DFT results

1. hydroxylated α-cristobalite SiO$_2$(101) (single silanols, 4.9 OH/nm²), reaction La-O-H* + LaCp3 → La-O-La(C5H5)2* + CpH (next cycle's ligand exchange; following O-H* + LaCp3 → O-La(C5H5)2* + CpH and then O-La(C5H5)2* + H2O → O-La(C5H5)(OH)* + CpH and then O-La(C5H5)(OH)* + H2O → O-La(OH)2* + CpH; the grafted La is bonded to two O and two OH of the surface), lateral cell size 1.63 nm²: transition-state theory on HSE06-D3(BJ)//r2SCAN+rVV10 (remark: r2SCAN+rVV10 missed its lab check on barriers; a higher saddle may lie on the way; the reference surface relaxed to a lower form; the starting fragment isn't quite the equation's) log10 of the rate constant of crossing the barrier in s⁻¹ (from the adsorbed state, 100 °C) 2.3, log10 of the rate constant of crossing the barrier in s⁻¹ (from the adsorbed state, 200 °C) 4.6, log10 of the rate constant of crossing the barrier in s⁻¹ (from the adsorbed state, 300 °C) 6.0, log10 of the rate constant of crossing the barrier in s⁻¹ (from the adsorbed state, 400 °C) 7.1